| Crystal | Case | Method | Tensile surface stress averaged over directions [N/m] |
|---|---|---|---|
| ilmenite CoTiO₃ | (0001) facet, Co termination above 3 O | r²SCAN+U | -1.9 |